Zr₄PS₅ in F222, no. 22
functional: r2SCAN
net spin moment: 0.00 μB per atom

RuSn2 in I4/mcm
functional: r2SCAN
net spin moment: 0.00 μB per atom